formula & space group & method & remark & result \\
\hline
Co2NbTe6 & P63/mmc & r2SCAN+rVV10 & the magnetic order is undecided & largest local moment 0.48 Bohr magnetons; net magnetization 0.00 T; magnitude of the spin polarization at the Fermi level 0.00 %; energetic preference for ferromagnetism over the lowest-lying alternative ordering 0.0 meV per magnetic atom \\
GaCuBaP$_{2}$ & Cccm, orthorhombic & DFT (r2SCAN) & - & atomic volume 20.7 Å^3/atom \\
NbTa$_{2}$Zr$_{6}$C$_{2}$N$_{7}$ & R$\bar{3}$m, rhombohedral & DFT (r2SCAN) & - & magnetic moment per atom 0.00 μ_B/atom \\
Zr$_{3}$N & P6$_{3}$22, hexagonal & DFT (r2SCAN) & - & bulk elastic modulus 142 GPa \\